| formula | space group | theory | remark | result |
|---|---|---|---|---|
| AgC2F2O6Rb5 | No. 6 | r²SCAN | - | electron effective mass 0.75 m_e |
| Ag3Al2Cu | No. 156 | PET-OMAD-S (machine-learned potential) | - | formation energy 0.0 eV/atom |
| InLiNiRh | No. 216 | PBEsol | - | lowest optical phonon at the zone centre (negative if imaginary) 161.4 cm⁻¹ |
| BaInZn3 | No. 107 | HSE06 | - | theoretical band gap 0.0 eV |
| ScTiZn | No. 129 | HISS | - | density of states within about 0.2 eV of the Fermi level 0.318 states/eV per atom |
| Au5Co | No. 65 | r2SCAN+rVV10 | not the ground state | formation energy 0.1 eV/atom |
| Li5AuCu4 | Cmmm | PBEsol | - | bulk modulus 55 GPa |
| CGeSn10 | No. 156 | PBEsol | - | volume 31 Å³/atom |